Calculated properties

Within HISS, a V_O centre in the near-interface region of the SiO$_{2}$/4H-SiC(11-20) system (interface 2, depth 3.0 Å into a-SiO$_{2}$, 2 silicon neighbors) (remark: one site in one model; the same calculation in HSE06 missed its lab check) is found to have a transition level above valence band of 4H-SiC (+2/0) of 0.42 eV.